Q: What does vdW-DF2 give for CF3 adsorbed on bare Mo(110) (coverage 0.89 per nm², intact)?
A: The minimum C-Mo distance between adsorbate C and surface Mo is 2.28 Å.